ZrVN2 (space group P-3m1) was studied in RPBE (remark: doubtful; without LO-TO splitting), where its highest Γ-point phonon frequency equals 512 cm^-1.
Sn2GeSi5 (space group Cm) was studied in DFT (PBE) (remark: without LO-TO splitting), where its highest Γ-point phonon frequency equals 430 cm^-1.
Within DFT (PBE), Rb2TaNbS6 (space group Fm-3m) (remark: without LO-TO splitting) is found to have a highest Γ-point phonon frequency of 454 cm^-1.
Within r2SCAN meta-GGA, WSiGe (space group P3_212) (+0.75% [0001] uniaxial strain) (remark: without LO-TO splitting) is found to have a highest Γ-point phonon frequency of 353 cm^-1.